When Ti$_5$Pt$_4$Au (P4/mmm) is calculated with r2SCAN, the incompressibility is 199 GPa.